DFT results

Formula & Space group & Theory & E$_{form}$ [eV atom⁻¹] \\
\hline
orthorhombic PbAl$_{2}$SnO$_{6}$ & Amm2 & SevenNet-l3i5 (machine-learned potential) & -2.04 \\